an In vacancy near the interface of Al2O3 on In0.5Ga0.5As(110), 2.6 Å into the In0.5Ga0.5As from interface 2, the lower (110) face of In0.5Ga0.5As against Al2O3, at a site bonded to 4 As / HSE06 (remark: one site in one model; one charge is only metastable; includes a wider rearrangement of the stack; the carrier is trapped on other atoms nearby; the defect moves or rebonds away from this site; not converged with the cell's size; a charge may be bound only by the small cell; an unsure charge correction; this method missed its lab check) / -2/-3 CTL relative to the In0.5Ga0.5As VBM 0.57 eV / (-2/-3) charge transition level below the CBM of In0.5Ga0.5As -0.05 eV / Fermi level above the amorphous Al2O3 VBM at which charge states -2 and -3 have equal formation energy 3.87 eV / EC − Et (-2/-3, a-Al2O3) 1.57 eV
3C-SiC (F-43m), W on Si's site, 3C polytype, charge +1, spin 1/2, about D2d symmetry, nucleus: C with 4 Si at 1.88 to 1.89 Å, 3.63 Å from the atom with the most spin, mean of 4 alike / r2SCAN on HSE06 geometries / Voronoi spin population of the atom 0.000 electrons
an Al vacancy near the interface of SiO2 on the polar faces of Al0.25Ga0.75N, 1.4 Å into the Al0.25Ga0.75N from interface 2, the N face, (000-1), of Al0.25Ga0.75N against SiO2, at a site bonded to 4 N / TASK (remark: one site in one model; the defect moves or rebonds away from this site; includes a wider rearrangement of the stack; the same calculation in HSE06 missed its lab check) / +1/0 CTL relative to the Al0.25Ga0.75N VBM 1.71 eV / 0/-1 CTL relative to the Al0.25Ga0.75N VBM 0.57 eV
hydroxylated monoclinic HfO2(-111), with 2.3 terminal OH and 2.3 bridging OH per nm², Al atom (in C2H6Al; bonded to 2 C, and to 2 O of the surface) of the adsorbed product of the step O-H* + AlMe3 → O-AlMe2* + CH4, coverage 0.76 per nm² / r2SCAN ΔSCF on r2SCAN+rVV10 geometries (remark: not checked against measurements; the product may have lower forms) / Al 2p3/2 BE shift from Al bound to 3 C in gas-phase TMA -1.26 eV / initial-state component of the Al 2p3/2 core-level shift (CLS) with respect to Al bonded to 3 C in the free AlMe3 molecule 0.01 eV / ΔEFS, final-state Al 2p3/2 shift relative to Al with 3 C neighbours in free trimethylaluminium -1.27 eV
diamond cubic silicon (Fd-3m), S(Si)–S(Si), charge +1, spin 1/2, about D3d symmetry, nucleus: S with 3 Si at 2.29 to 2.30 Å, part of the defect, 2.29 Å from the atom with the most spin, mean of 2 alike / HSE06 (remark: probably depends on the cell's size; sensitive to the k-mesh; the isotropic part lacks core polarization) / ³³S A-tensor eigenvalue with the smallest absolute value 104 MHz / intermediate-magnitude principal value of the ³³S hyperfine tensor 104 MHz / largest-magnitude principal value of the ³³S hyperfine tensor 107 MHz
amorphous-phase ZrO2, reaction Zr-O + CH3OH → Zr-OCH3 + H-O of one molecule with one Zr-O bond, local geometry of one bond selected for a low transition state: length 2.02 Å, Zr–O–Zr angles involving it 130° and 132°, 6 O nearest neighbours at the attacked Zr, 3 Zr at the leaving O / r2SCAN on r2SCAN+rVV10 geometries (remark: not checked against measurements; a learned potential made the glass; other bonds change too; the search is unsure in glasses with a metal) / insertion energy of the intact molecule from the gas phase to a site beside the bond in the empty glass 0.86 eV
Ir(100) surface carrying 3.4 adsorbed fluorine atoms per nm², with no termination before adsorption, reaction F(g) → F(surface), cell area 1.18 nm² / r2SCAN+rVV10 (remark: this method missed its lab check) / ΔEr averaged over coverage from 0 to this value -3.93 eV
titanium nitride (TiN) (Fm-3m), Ir diffusing by the vacancy mechanism, Ti-site substitutional–vacancy pair, vacancy also on the Ti site / r2SCAN (remark: this method missed its lab check) / Ea for diffusion at constant cv 3.42 eV
wurtzite aluminum nitride (P63mc), substitutional vanadium impurity at the Al site, charge +1, spin 1/2, about Cs symmetry, nucleus: Al with 4 N at 1.87 to 1.92 Å, 3.14 Å from the atom with the most spin, mean of 2 alike / HSE06 (remark: sensitive to the k-mesh; the isotropic part lacks core polarization) / isotropic component of the aluminum-27 hyperfine interaction 10.9 MHz / axial part b of the aluminum-27 hyperfine interaction (A∥ = A_iso + 2b) 1.16 MHz
wurtzite zinc oxide (P63mc), Mo(Zn), defect conc. 1E20/cm3, q = +2, 2 unpaired e⁻, excl. free-carrier scattering / r2SCAN + T-matrix and Boltzmann transport (remark: this method missed its lab check on dopants that give free carriers; the defect's scattering is probably a little low; leaves out scattering by the defect's spin or reorientation; rough, as an atom is too loosely held to be harmonic; its structure depends on the supercell's size) / lattice thermal conductivity perpendicular to the c axis at room temperature 27.4 W/mK / phonon thermal conductivity parallel to the c-axis at room temperature 25.1 W/mK
a regular Si-Si bond with added H near the interface of SiO2 on Si0.5Ge0.5(001) strained to Si, 1.6 Å into the Si0.5Ge0.5 from interface 1 / r2SCAN (remark: one site in one model; its depth differs with its charge; the same calculation in HSE06 missed its lab check) / +1/-1 CTL relative to the Si0.5Ge0.5 VBM 0.13 eV
low-density amorphous InGaZnO4 (mass density 5.53 g/cm³) containing an O_i defect, at a site where it rests at charge 0 as a peroxide ion, with O bonded to Zn at 2.06 Å, Ga at 2.28 Å, In at 2.38 Å, and O bonded to Zn at 2.01 Å, In at 2.19 Å, Fermi level at the conduction band minimum, against ½O2 / HISS (remark: a learned potential made the glass; not checked against measurements, and a related check on crystals missed; one site in one model) / ΔEf (charge 0) 0.73 eV / ΔEf (charge -2) -1.85 eV
gaseous ScCp2Br, name: bromobis(cyclopentadienyl)scandium / ωB97X-D3(BJ) / Hirshfeld charge of the scandium atom 0.42 e / net Hirshfeld charge per cyclopentadienyl (Cp) ligand -0.05 e / Hirshfeld charge of the bromine atom -0.32 e
La- and V-codoped o-HfO2 (Pca2₁), La at 3.12% and V at 3.12% of the cation sublattice, zero stress, one Hf30LaVO64 special quasirandom structure (SQS) / LDA (remark: not checked against measurements) / calculated VBM–CBM gap (counting any defect levels) 1.5 eV
amorphous HfO2/amorphous In2O3 heterostructure, O atom (bonded to 1 H at 0.96 Å and 2 In at 2.17 to 2.27 Å; bonded to the added H; 2.7 Å into the amorphous In2O3 from the interface) at an In vacancy with added 3 H (charge +6; 3.0 Å into the amorphous In2O3 from the interface) in a stack / PBEsol ΔSCF on HSE06 geometries (remark: atoms' shifts narrowly missed their lab check; one small model of the interface; includes a wider rearrangement of the stack; an unsure alignment) / ΔBE(O 1s) vs. the interior mean of defect-free amorphous In2O3 1.66 eV / initial-state O 1s CLS vs. the mean line of the defect-free a-In2O3 interior 0.71 eV / core-hole relaxation contribution to the O 1s chemical shift vs. the defect-free a-In2O3 interior average 0.95 eV
amorphous In-Zn mixed oxide with a molar In-to-Zn ratio of 2:1, O atom (neighbours In at 2.01 Å (which has 4 O), In at 2.07 Å (6 O), In at 2.14 Å (5 O)), defect-free, melt-quenched sample 2, broadened by 1 eV, energy scale aligned to the experimental peak of ZnO / LAK with a full core hole on r2SCAN geometries (remark: such values missed their lab check; a learned potential made the glass) / oxygen K-edge photoabsorption onset (defined by σ reaching 0.25 Mb) 531.14 eV / intensity-weighted mean energy of the O K-edge absorption (528–548 eV) 538.56 eV / O K-edge XAS peak position (1st of 4 peaks) 532.7 eV / energy position of oxygen K-edge XANES peak 2 of 4 535.3 eV / O K-edge XAS peak energy E_peak (3rd of 4) 536.7 eV / O K-edge XANES peak energy (peak 4 of 4) 539.4 eV